Calculated properties

At the transition-state theory on r2SCAN+rVV10 level, the reaction La-O + H2O → La-OH + H-O of one molecule with one La-O bond in LaAlO3 glass (at one 2.48 Å bond picked as typical, with the attacked La bonded to 8 O, and the leaving O to 4 La at angles of 94°, 98° and 147° to the bond) (remark: not checked against measurements; a learned potential made the glass; other bonds change too; the attacked bond doesn't fully break; no tunnelling or back reaction) shows a log10 of the prefactor in s⁻¹ (including the zero-point term, 25 °C) of 14.4, a log10 of the prefactor in s⁻¹ (including the zero-point term, 400 °C) of 13.6 and a log10 of the prefactor in s⁻¹ (including the zero-point term, 900 °C) of 13.4.
At the PBE0-D3(BJ)//ωB97X-D3(BJ) level, the gas-phase reaction Hf(CH3)2Cp2 + HOSiH2OSiH2OH → Hf(OSiH2OSiH2OH)(CH3)2Cp + CpH (second reactant: a molecular model of a pair of neighbouring silanols; surface modeled: silica) (remark: not checked against measurements; a proton relay through the neighboring OH wasn't searched, and can be far lower; another of the model's groups binds in the highest saddle, which may lie too low; part of the path wasn't followed, so the barrier may be higher) shows an activation enthalpy at 298 K (from separated reactants, singlet path) of 32.9 kJ/mol.
According to HSE06, sodium incorporated on the hafnium sublattice in m-HfO2 (net spin 1 μB at charge -2 and 0 μB at charge -3) (remark: one charge is never the lowest (negative U); such energies were too low in their lab check) has a vertical emission energy if radiative (electron capture at charge -2) of 2.66 eV.
At the r2SCAN molecular dynamics level, the recoil ejection of Al from the surface of Al(100) without adsorbates (kick 50° from the outward normal at a random open azimuth to the Al atom, which has 8 Al-Al bonds to the surface and is outermost, 1.27 nm² cell at 0 K, one trajectory after a recoil of 7.923 eV) shows a kinetic energy of the Al along the normal (at 10.91 fs) of 3.12 eV, a kinetic energy of the Al along the normal (at 21.13 fs) of 3.17 eV, a kinetic energy of the Al along the normal (at 31.61 fs) of 3.17 eV, a kinetic energy of the Al along the normal (at 42.28 fs) of 2.87 eV, a kinetic energy of the Al along the normal (at 54.71 fs) of 2.46 eV and a kinetic energy of the Al along the normal (at 66.2 fs) of 2.01 eV.
According to PBE0-D3(BJ) on r2SCAN+rVV10 geometries, the reaction Si-H + HF → Si-F + H2 of one molecule with one Si-H bond in hydrogenated a-SiC containing 42 atom % H (Si40C44H60 supercell) (at one 1.5 Å bond picked for a low product, with the attacked Si bonded to 1 H and 3 C, and the leaving H to 1 Si) (remark: barely checked against measurements; the glass is a bond-switching model; probably about 0.2 eV too low, to judge by coupled cluster on molecules) has a transition-state energy (relative to the free gas and the empty glass) of 1.22 eV and an activation barrier (from the molecule's lowest state beside the bond) of 1.58 eV.
According to r2SCAN, wurtzite GaN doped with Mg on 6.25% of cation sites and charge-compensated by vacancies on 2.08% of the N sites (stress-free, one quasi-random Ga45Mg3N47 cell, single domain) (remark: the same calculation in r2SCAN+rVV10 missed its lab check) has a piezoelectric constant d33 of 3.0 pm/V, a piezoelectric constant d31 of -1.6 pm/V, a piezoelectric constant d15 of -3.3 pm/V and a piezoelectric constant d33,f of a clamped film (along c) of 2.22 pm/V.
According to rev-vdW-DF2, the reaction Rh(hfac)* → Rh(CF3C(O)CC(CF3)O)* + H* on Rh(211) (hfac: hexafluoroacetylacetonate) (remark: this method puts whole depositions too far uphill) has a reaction energy (each species adsorbed separately) of 0.05 eV.
At the PBE0-D3(BJ)//ωB97X-D3(BJ) level, gaseous PMe3 (name: trimethylphosphine) shows a vertical ionization energy of 8.36 eV.
At the r2SCAN+rVV10 level, AlMe3 adsorbed on hydroxylated hexagonal La2O3(0001), with 10.0 OH per nm² (coverage 0.83 per nm², intact) (remark: not checked against measurements; one of several forms of this termination; counts from the monomer, though the vapour can be largely dimers; the surface is metastable, as it has a lower form; a bond of the surface opens) shows an adsorption energy (negative if bound) of -2.33 eV.
According to r2SCAN+rVV10, an isolated Cu adatom on Ir(111) under 1.5% biaxial tensile strain (remark: the program warned about an electronic state) has a distance to the nearest Ir atom (at its lowest site) of 2.49 Å, a height above the clean surface's outermost atom (at its lowest site) of 1.90 Å, a Bader charge (at its lowest site) of 0.28 e, a magnitude of its Hirshfeld spin moment (at its lowest site) of 0.00 μB and an energy in the hcp hollow less that in the fcc hollow of 0.020 eV.
According to ωB97M-V//ωB97X-D3(BJ), the F-loss channel forming CF3CFBr⁻ in DEA to gaseous C2F5Br (parent molecule: bromopentafluoroethane) (remark: not checked against measurements) has a thermochemical threshold energy at 0 K of 2.76 eV.
According to LAK on r2SCAN geometries, an O atom (bonded to 1 In, 2 Ga and 1 Zn at 1.94 to 2.28 Å) in a-In–Ga–Zn–O with cation ratio In:Ga:Zn = 1:3:2 (defect-free, quenched sample 4) (remark: such values missed their lab check; a learned potential made the glass) has a quadrupole coupling C_Q of ¹⁷O of -2.15 MHz.
According to r2SCAN+rVV10, the reaction [C2HN3]H* + RuO4 → [C2HN3]ORuO2(OH)* at a full inhibitor layer of 1,2,4-triazole (bound by triazole + OH* → C2H2N3* + H2O; 3.4 per nm²) on amorphous SiO2 with 4.1 OH per nm² (1.45 nm² cell) (remark: one patch of a glass that a learned potential made; the slab has a lower form) has a Bader charge of the reacting C atom at the transition state of 0.99 e and a Bader charge of the reacting H atom at the transition state of 0.27 e.
According to DD-r2SCAN, the fluorine–nitrogen complex (F_{i}–N_{C}) in 4H-SiC (in its lowest form at each charge) (remark: not checked against measurements) has a relaxation volume (charge 0) of 5.8 Å³, a slope of the formation energy with tensile biaxial strain in the (001) plane (charge 0) of -160 meV/%, a slope of the formation energy with tensile strain under uniaxial stress along [100] (charge 0, minimum over orientations) of -68 meV/% and a slope of the formation energy with tensile strain under uniaxial stress along [100] (charge 0, maximum over orientations) of -61 meV/%.
According to PBEsol on HSE06 geometries, the mean line of the regular O atoms inside the amorphous SiO2 in a stack of SiO2 on the polar faces of GaN (remark: one small model of the interface) has a standard deviation over atoms of the initial-state O 1s shift of 0.16 eV.
At the HSE06 on r2SCAN geometries level, a Zn atom (bonded to 5 O; to 3 O without the defect; 2.26 Å from the defect) at an O vacancy holding one H (charge +1; as H on metal; the missing O was bonded to 1 In and 3 Zn; nearest metals Zn at 1.9 Å, Zn at 2.3 Å, In at 2.6 Å, Zn at 2.9 Å and Ga at 3.2 Å) in amorphous InGaZnO4 quenched at 270 K/ps (remark: such values missed their lab check; a learned potential made the glass; includes a lasting rearrangement of the glass) shows a quadrupole coupling C_Q of ⁶⁷Zn of 28.6 MHz.